Calculated properties

HSE06 + SOC predicts that electrons in LiCaAlN2 [P21/c] has a thermopower S with 1e+18 carriers/cm³ at 300 K of -568 μV/K, a thermopower S with 1e+19 carriers/cm³ at 300 K of -371 μV/K, a thermopower S with 1e+20 carriers/cm³ at 300 K of -185 μV/K and a thermopower S with 1e+21 carriers/cm³ at 300 K of -52 μV/K.
HSE06 + SOC predicts that holes in Sr2ZnMoO6 [I4/m, tetragonal] has a thermopower S with 1e+18 carriers/cm³ at 300 K of 723 μV/K, a thermopower S with 1e+19 carriers/cm³ at 300 K of 525 μV/K, a thermopower S with 1e+20 carriers/cm³ at 300 K of 329 μV/K and a thermopower S with 1e+21 carriers/cm³ at 300 K of 149 μV/K.